DFT results

crystal, space group, system, theory, result
AgCuI2, P21/m, "sheet, 1 layer", HSEsol, E_vac − E_VBM 5.99 eV
GaInScN₃, Imm2, under -2.4% of biaxial strain in the (001) plane ({001} on the underlying tetragonal axes), HSE06, calculated max. energy gap near E_F 2.201 eV; calculated HOMO-LUMO gap 2.201 eV
BaPb, Cmcm, -, PBEsol, density of electronic states g(E) within roughly 0.2 eV on either side of the Fermi level 0.432 states/eV per atom
NaBH8O7, P-1, "neutral H vacancy (site 2 of 8), 34-atom cell", HSE06@PBE, calculated max. energy gap near E_F 4.051 eV; calculated HOMO-LUMO gap 2.105 eV; total spin moment m_s of the cell 1 μ_B; largest single-site spin moment (m_max) 0.329 μ_B